{"compound": "gas-phase reaction Al(CH3CH(CH3)O)Cl2 → Al(CH3)Cl2 + CH3CHO", "method": "transition-state theory on PBE0-D3(BJ) with Lindemann falloff", "remark": "the same calculation in ωB97M-V missed its lab check on main-group rates; the saddle lies below the separated products", "log10 of the rate constant in s⁻¹ at 300 °C in 100 Pa of N₂": 1.0}